Computed values

compound; space group; case; method; E(ε) − E(0) [meV per atom]; σ_shear [GPa]
AuPb4; Ccce; +1.5% shear strain between [100] and [001]; PET-MAD-S 1.6 (machine-learned potential); 0.304; 0.226